Simulation summary

With RPBE//rev-vdW-DF2, we obtain for *SiClF2 → *SiF2 + *Cl on Mo5Si3(110) (Si-terminated) (remark: not checked against measurements) a ΔE_rxn (species adsorbed separately) of -0.60 eV. Calculations on the reaction Mo(NMe2)4 → Mo(NMe2)3* + NMe2* (Mo(NMe2)4 = tetrakis(dimethylamido)molybdenum) on clean Cu(111) surface (0.88 nm² cell) with RPBE//r²SCAN+rVV10 (remark: not checked against measurements) yield a reaction energy with the products still adsorbed and the surface annealed, referenced to the separated reactants of 1.75 eV. With r²SCAN on r²SCAN+rVV10 geometries, we obtain for the reaction Ti-O + H2 → Ti-H + H-O of one molecule with one Ti-O bond in amorphous TiO2 (at one 1.87 Å bond picked for a low transition state, with the attacked Ti bonded to 5 O, and the leaving O to 3 Ti at angles of 101° and 124° to the bond) (remark: the same calculation in r2SCAN+rVV10 missed its lab check on reaction energies; a learned potential made the glass; other bonds change too; the search is unsure in glasses with a metal; reducing the cations instead may be far more favourable; the attacked bond doesn't fully break) a reaction energy relative to the gas-phase molecule and the pristine glass (negative = exothermic) of 0.89 eV. Calculations on (CH3)3CNH2(a) → (CH3)3CNH(a) + H(a) on the Mo(110) facet with RPBE//rev-vdW-DF2 (remark: not checked against measurements) yield a ΔE_rxn (species adsorbed separately) of -0.57 eV. With rev-vdW-DF2, we obtain for the reaction CHCHO* → HCO* + CH* on Ru(10-15) (remark: not checked against measurements) a ΔE_rxn (species adsorbed separately) of -0.46 eV. Calculations on CH3CHNHCH3(a) → CH3CNHCH3(a) + H(a) on the Ir(111) facet with rev-vdW-DF2 (remark: not checked against measurements) yield a ΔE_rxn (species adsorbed separately) of -0.24 eV. With r²SCAN+rVV10, we obtain for the reaction O-H* + Ru(acac)3 → O-Ru(acac)2* + Hacac (Ru(acac)3 = tris(acetylacetonato)ruthenium) on amorphous MoO3 with 4.1 OH per nm² (a model of molybdenum's native oxide) (1.46 nm² cell) (remark: not checked against measurements; one patch of a glass that a learned potential made) an overall reaction energy, separated reactants to separated products of -1.08 eV. Calculations on the reaction Ru(C6H6)(chd) → Ru(chd)* + C6H6* (Ru(C6H6)(chd) = (benzene)(1,3-cyclohexadiene)ruthenium) at a full inhibitor layer of acetylacetone (enol) (bound by Hacac → C5H7O2* + ½ H2; 3.4 per nm²), less one molecule per cell, on clean (100)-oriented TiN surface (1.78 nm² cell) with optB88-vdW//r²SCAN+rVV10 (remark: not checked against measurements) yield a reaction energy with the products still adsorbed, referenced to the separated reactants of 0.18 eV. Calculations on *CH3NH → *CH3N + *H on Al3Ti(110) (Al-terminated) with optB88-vdW//rev-vdW-DF2 (remark: not checked against measurements) yield a ΔE_rxn (species adsorbed separately) of -0.18 eV. With optB88-vdW//rev-vdW-DF2, we obtain for the reaction chain-C6* → 2 CCC* on Ni/Si-terminated NiSi(111) (chain-C6: a chain of bare carbon atoms) (remark: not checked against measurements; the surface itself rearranges) a ΔE_rxn (species adsorbed separately) of -0.55 eV. With optB88-vdW//r²SCAN+rVV10, we obtain for the reaction Ru(chd)(CO)2* + H2 → Ru(chd)(CO)(H2)* + CO (with the co-reactant's H-H bond parted) on amorphous Si3N4 with 4.3 NH2 and 4.3 NH per nm², carrying the product of Ru(chd)(CO)3 → Ru(chd)(CO)2* + CO (1.16 nm² cell) (remark: not checked against measurements; its edge-sharing tetrahedra may be unusually reactive; one patch of a glass that a learned potential made; the slab has a lower form) a reaction energy with the products still adsorbed, referenced to the separated reactants of 1.12 eV, an overall reaction energy, separated reactants to separated products of 1.46 eV and a desorption energy E_des of the gas-phase product of 0.33 eV. With HSE06-D3(BJ)//r²SCAN+rVV10, we obtain for the etch step *GaF2 + HF(g) → *GaF2-F + H (on 1 O) (HF splitting its H-F bond; once the site has reacted with 2 HF) on a-InGaZnO4 surface, no adsorbates (1.16 nm² cell) (remark: not checked against measurements; a surface atom is also pulled from its site; one patch of a glass that a learned potential made; other bonds change too; the product isn't quite the equation's) an energy of reaction, separated reactants to product of -0.53 eV.